r2SCAN+U shifted to the HSE06 gap predicts that CaNiPd3O8 in R-3m has a refractive index at long wavelengths of 2.38, an electronic permittivity of 5.67, a refractive index at 589 nm of 2.54, a birefringence at long wavelengths of 0.375, a birefringence at 589 nm of 0.447 and a Abbe number of 11.
r2SCAN+rVV10 shifted to the HSE06 gap gives monoclinic LaCuSnSe₃ in P2₁/m a refractive index at long wavelengths of 3.09, an electronic permittivity of 9.53, a refractive index at 589 nm of 3.67, a birefringence at long wavelengths of 0.083, a birefringence at 589 nm of 0.138 and an onset of direct absorption at 1 per μm of 1.95 eV.
r2SCAN+U shifted to the HSE06 gap gives tetragonal CrGeVO₆ in P4₂nm a refractive index at long wavelengths of 2.61, an electronic permittivity of 6.81, a refractive index at 589 nm of 3.27, a birefringence at long wavelengths of 0.116, a birefringence at 589 nm of 0.292 and an onset of direct absorption at 1 per μm of 2.07 eV.
r2SCAN+rVV10 shifted to the HSE06 gap gives rhombohedral CsLaIn₂Cl₆ in R3 a refractive index at long wavelengths of 1.86, an electronic permittivity of 3.45, a refractive index at 589 nm of 1.91, a birefringence at long wavelengths of 0.009, a birefringence at 589 nm of 0.010 and a Abbe number of 21.
r2SCAN shifted to the HSE06 gap predicts that monoclinic NaPu(HF₂)₂F₂ in P2₁/c has a refractive index at long wavelengths of 1.44, an electronic permittivity of 2.06, a refractive index at 589 nm of 1.44, a birefringence at long wavelengths of 0.049, a birefringence at 589 nm of 0.049 and a Abbe number of 84.
r2SCAN shifted to the HSE06 gap gives monoclinic Ca₃P₁₄ in P2₁/c a refractive index at long wavelengths of 2.85, an electronic permittivity of 8.14, a refractive index at 589 nm of 3.17, a birefringence at long wavelengths of 0.099, a birefringence at 589 nm of 0.136 and an onset of direct absorption at 1 per μm of 2.59 eV.
r2SCAN shifted to the HSE06 gap predicts that CoAl2Cr3S8 in R3m has a refractive index at long wavelengths of 3.00, an electronic permittivity of 9.02, a refractive index at 589 nm of 3.20, a birefringence at long wavelengths of 0.129, a birefringence at 589 nm of 0.083 and an onset of direct absorption at 1 per μm of 1.44 eV.
r2SCAN shifted to the HSE06 gap predicts that K4Mg3H10 in I4/mmm has a refractive index at long wavelengths of 1.74, an electronic permittivity of 3.03, a refractive index at 589 nm of 1.78, a birefringence at long wavelengths of 0.001, a birefringence at 589 nm of 0.001 and a Abbe number of 24.
r2SCAN shifted to the HSE06 gap gives orthorhombic Bi₄NbO₈Br in Pbcn a refractive index at long wavelengths of 2.35, an electronic permittivity of 5.52, a refractive index at 589 nm of 2.44, a birefringence at long wavelengths of 0.095, a birefringence at 589 nm of 0.104 and a Abbe number of 19.
r2SCAN shifted to the HSE06 gap predicts that monoclinic RbK₃Cd₂Sn₂ in Pm has a refractive index at long wavelengths of 3.37, an electronic permittivity of 11.3, a refractive index at 589 nm of 4.15, a birefringence at long wavelengths of 0.811, a birefringence at 589 nm of 2.569 and an onset of direct absorption at 1 per μm of 0.68 eV.
r2SCAN+rVV10 shifted to the HSE06 gap gives monoclinic C₁₄H₂₀N₂O₂S in P2₁ a refractive index at long wavelengths of 1.71, an electronic permittivity of 2.92, a refractive index at 589 nm of 1.74, a birefringence at long wavelengths of 0.157, a birefringence at 589 nm of 0.180 and a Abbe number of 36.
r2SCAN+rVV10 shifted to the HSE06 gap predicts that rhombohedral CsK₂Au₃Bi₂ in R3̄m has a refractive index at long wavelengths of 3.34, an electronic permittivity of 11.2, a refractive index at 589 nm of 4.33, a birefringence at long wavelengths of 0.200, a birefringence at 589 nm of 0.422 and an onset of direct absorption at 1 per μm of 1.41 eV.
r2SCAN+U shifted to the HSE06 gap predicts that monoclinic Na₂AgNiO₄ in P2/m has a refractive index at long wavelengths of 2.43, an electronic permittivity of 5.90, a refractive index at 589 nm of 3.10, a birefringence at long wavelengths of 0.802, a birefringence at 589 nm of 1.264 and an onset of direct absorption at 1 per μm of 1.93 eV.
r2SCAN shifted to the HSE06 gap predicts that monoclinic YAgS₂ in P2/m has a refractive index at long wavelengths of 2.45, an electronic permittivity of 5.99, a refractive index at 589 nm of 2.61, a birefringence at long wavelengths of 0.082, a birefringence at 589 nm of 0.105 and a Abbe number of 11.
r2SCAN+U shifted to the HSE06 gap gives monoclinic Li₄FeSbO₆ in C2 a refractive index at long wavelengths of 1.88, an electronic permittivity of 3.53, a refractive index at 589 nm of 1.92, a birefringence at long wavelengths of 0.066, a birefringence at 589 nm of 0.075 and a Abbe number of 30.
r2SCAN+rVV10 shifted to the HSE06 gap predicts that monoclinic C₇H₆O₃S in P2₁/c has a refractive index at long wavelengths of 1.86, an electronic permittivity of 3.48, a refractive index at 589 nm of 1.95, a birefringence at long wavelengths of 0.408, a birefringence at 589 nm of 0.482 and a Abbe number of 11.
r2SCAN shifted to the HSE06 gap predicts that tetragonal Cs₃TiOF₅ in I4mm has a refractive index at long wavelengths of 1.57, an electronic permittivity of 2.46, a refractive index at 589 nm of 1.58, a birefringence at long wavelengths of 0.092, a birefringence at 589 nm of 0.100 and a Abbe number of 59.
r2SCAN+U shifted to the HSE06 gap gives orthorhombic MgCoGeO₄ in Imma a refractive index at long wavelengths of 1.86, an electronic permittivity of 3.47, a refractive index at 589 nm of 1.89, a birefringence at long wavelengths of 0.031, a birefringence at 589 nm of 0.034 and a Abbe number of 40.
r2SCAN shifted to the HSE06 gap predicts that monoclinic Ba₂Ca(PO₄)₂ in C2/m has a refractive index at long wavelengths of 1.61, an electronic permittivity of 2.59, a refractive index at 589 nm of 1.62, a birefringence at long wavelengths of 0.013, a birefringence at 589 nm of 0.013 and a Abbe number of 65.
r2SCAN shifted to the HSE06 gap gives tetragonal Zr₃SiO₈ in I4̄2m a refractive index at long wavelengths of 2.06, an electronic permittivity of 4.23, a refractive index at 589 nm of 2.09, a birefringence at long wavelengths of 0.057, a birefringence at 589 nm of 0.062 and a Abbe number of 45.
r2SCAN+rVV10 shifted to the HSE06 gap predicts that orthorhombic In₄ICl₃ in Cmmm has a refractive index at long wavelengths of 2.46, an electronic permittivity of 6.06, a refractive index at 589 nm of 2.79, a birefringence at long wavelengths of 0.019, a birefringence at 589 nm of 0.032 and an onset of direct absorption at 1 per μm of 1.70 eV.
r2SCAN+rVV10 shifted to the HSE06 gap gives orthorhombic InTa₄Te₆Se₂ in Imm2 a refractive index at long wavelengths of 3.71, an electronic permittivity of 13.7, a refractive index at 589 nm of 3.41, a birefringence at long wavelengths of 0.163, a birefringence at 589 nm of 0.538 and an onset of direct absorption at 1 per μm of 1.06 eV.
r2SCAN shifted to the HSE06 gap predicts that monoclinic Li₃USn₂S₆ in C2/m has a refractive index at long wavelengths of 2.80, an electronic permittivity of 7.85, a refractive index at 589 nm of 3.18, a birefringence at long wavelengths of 0.339, a birefringence at 589 nm of 0.625 and an onset of direct absorption at 1 per μm of 1.68 eV.
r2SCAN+rVV10 shifted to the HSE06 gap predicts that monoclinic Au₂SiTe₃ in Cc has a refractive index at long wavelengths of 3.63, an electronic permittivity of 13.2, a refractive index at 589 nm of 4.76, a birefringence at long wavelengths of 0.405, a birefringence at 589 nm of 0.749 and an onset of direct absorption at 1 per μm of 1.44 eV.
r2SCAN+rVV10 shifted to the HSE06 gap gives monoclinic C₁₈H₆Ag₂N₁₄ in P2₁/c a refractive index at long wavelengths of 1.95, an electronic permittivity of 3.82, a refractive index at 589 nm of 1.80, a birefringence at long wavelengths of 0.464, a birefringence at 589 nm of 0.428 and an onset of direct absorption at 1 per μm of 1.91 eV.
r2SCAN shifted to the HSE06 gap gives orthorhombic BaSrLa₄O₈ in Pmc2₁ a refractive index at long wavelengths of 1.99, an electronic permittivity of 3.96, a refractive index at 589 nm of 2.03, a birefringence at long wavelengths of 0.029, a birefringence at 589 nm of 0.031 and a Abbe number of 36.
r2SCAN shifted to the HSE06 gap + spin-orbit coupling predicts that triclinic AgBiP₂S₆ in P1̄ has a refractive index at long wavelengths of 2.84, an electronic permittivity of 8.09, a refractive index at 589 nm of 3.32, a birefringence at long wavelengths of 0.177, a birefringence at 589 nm of 0.226 and an onset of direct absorption at 1 per μm of 1.93 eV.
r2SCAN shifted to the HSE06 gap predicts that orthorhombic Cs₂BeGeO₄ in Fddd has a refractive index at long wavelengths of 1.66, an electronic permittivity of 2.74, a refractive index at 589 nm of 1.67, a birefringence at long wavelengths of 0.042, a birefringence at 589 nm of 0.043 and a Abbe number of 53.
r2SCAN shifted to the HSE06 gap gives orthorhombic Ag₂PuF₆ in Immm a refractive index at long wavelengths of 1.71, an electronic permittivity of 2.92, a refractive index at 589 nm of 1.76, a birefringence at long wavelengths of 0.068, a birefringence at 589 nm of 0.090 and an onset of direct absorption at 1 per μm of 2.77 eV.
r2SCAN shifted to the HSE06 gap gives orthorhombic AgHf₂TeO₈ in Cmmm a refractive index at long wavelengths of 2.29, an electronic permittivity of 5.24, a refractive index at 589 nm of 3.15, a birefringence at long wavelengths of 0.622, a birefringence at 589 nm of 2.283 and an onset of direct absorption at 1 per μm of 2.22 eV.
r2SCAN+U shifted to the HSE06 gap gives triclinic indium manganite in P1̄ a refractive index at long wavelengths of 2.12, an electronic permittivity of 4.50, a refractive index at 589 nm of 2.20, a birefringence at long wavelengths of 0.239, a birefringence at 589 nm of 0.272 and a Abbe number of 19.
r2SCAN+U shifted to the HSE06 gap predicts that monoclinic CaLa₂VO₆ in P2₁/c has a refractive index at long wavelengths of 2.09, an electronic permittivity of 4.36, a refractive index at 589 nm of 2.14, a birefringence at long wavelengths of 0.091, a birefringence at 589 nm of 0.102 and a Abbe number of 24.